Computed values

gas-phase reaction SiCpF3 → SiF3 + Cp; ωB97M-V//PBE0-D3(BJ) (remark: not checked against measurements); bond dissociation enthalpy at 298 K: 348.5 kJ/mol; Gibbs energy of reaction at 298 K and 1 bar: 292 kJ/mol; Gibbs energy of reaction at 500 K and 1 bar: 253 kJ/mol; Gibbs energy of reaction at 700 K and 1 bar: 215 kJ/mol
α-cristobalite SiO2(101) with 4.9 Q³ silanols/nm², C atom (in C6H17HfN2O2; bonded to 3 H and C; one of 2 alike) of the adsorbed product of the step O-Hf(NEtMe)3* + H2O2 → O-Hf(NEtMe)2(OOH)* + HNEtMe (earlier: Hf(NEtMe)4 binds at O-H and loses NEtMe as HNEtMe), coverage = 0.61/nm2; HSE06 ΔSCF on r²SCAN+rVV10 geometries (remark: not checked against measurements; the product may have lower forms); core-level C 1s binding-energy shift (relative to C bonded to 3 H and C in gaseous Hf(NEtMe)4): -0.37 eV